formula & symmetry & system & method & result \\
\hline
BaSrTe2 & R3m & - & DFT-r2SCAN & CBM effective mass 0.52 m_0 \\
AcSCl & F-43m & - & DFT-HSE06 & cell volume per atom 29.0 Å³/atom \\
rhombohedral Al$_2$Ti$_3$ & R$\bar{3}$m & - & HSE03 & net spin moment 0.31 μ_B/atom \\
monoclinic iodine bromide & P2$_1$/c & - & DFT (LDA) & cell volume per atom 32.1 Å³/atom \\
tetragonal Al$_2$CS & P$\bar{4}$m2 & - & mBEEF & formation enthalpy -0.70 eV atom⁻¹ \\
cubic Sn$_2$C & Fm$\bar{3}$m & - & MS2 & near-Fermi-level density of states (DOS, window half-width ≈ 0.2 eV) 0.284 states/eV per atom; average band velocity magnitude at E$_F$ 7.449 10⁵ m/s \\
cubic strontium scandate & Fd$\bar{3}$m & - & DFT-r2SCAN & static relative permittivity 19.4 \\
NbPd4 & I4/m & -1.5% biaxial strain in the (001) plane, other dimensions held & r2SCAN-L & near-Fermi-level density of states (DOS, window half-width ≈ 0.2 eV) 0.753 states/eV per atom; elastic strain energy 9.109 meV per atom; average in-plane stress (σ$_{xx}$ + σ$_{yy}$)/2 (tensile > 0) -6.466 GPa \\